Simulation summary

r2SCAN+rVV10 gives BClGeN2 (P3, no. 143) a net spin moment of 0.00 μB per atom. r²SCAN predicts that the (110) surface of YCo2NiZn2 (Cmmm) has an E_surf of 1.48 J m-2. r²SCAN predicts that Mg2Sc2O5 (C2/m) has a net spin moment of 0.00 μB per atom. r2SCAN+rVV10 predicts that ordered In0.5Ga1.5Se3 (Cmc21, no. 36) has a heat of formation of -0.69 eV atom⁻¹. r2SCAN+rVV10 gives AlNi4PSe4 (R3m, no. 160) a ρ_calc of 5.81 g/cm³, a ΔE vs. competing phases of 30 meV/atom and a cohesive energy (E_coh) of 4.32 eV atom⁻¹. r2SCAN+U predicts that MgO2V (C2/m, no. 12) has a shear modulus of 119 GPa and an elastic modulus of 290 GPa. r2SCAN+U predicts that O5SnV2 (C2/c, no. 15) has a shear modulus of 90 GPa and an elastic modulus of 233 GPa. HSE predicts that Ni2O7V2 (C2/c, no. 15) has a HSE06 mean altermagnetic band splitting of 0.055 eV.